Calculated properties

We ran AM05 on orthorhombic Mo2SbP [Pmn21, no. 31] and found that its DOS within ~0.2 eV of E_F is 0.566 states/eV per atom.